First-principles data

At the N12-SX level, beta-MoGe2 (space group I4/mmm) (+1.6% uniaxial strain along [110]) shows an electronic density of states near the Fermi level (within about 0.2 eV) of 0.065 states/eV per atom.